Calculated properties

Task: estimate the r²SCAN result for cubic SrTiO3 (Pm-3m) with Mo on 3.7% of the Ti sites (6.2×10²⁰ cm⁻³) (periodic array of neutral dopants, at the undoped r2SCAN lattice, site symmetry 4/mmm) (remark: not checked against measurements; another form is close in energy, and other methods may prefer it).
Answer: mean Mo nearest-neighbour bond length 1.971 Å, shortest nearest-neighbour bond length at the molybdenum atom 1.957 Å, maximum nearest-neighbor (NN) distance d_max of Mo 1.998 Å, Mo off-centering distance 0.00 Å, total magnetization per dopant atom 2 μ_B and mean NN distance dNN of the replaced atom (undoped host) 1.953 Å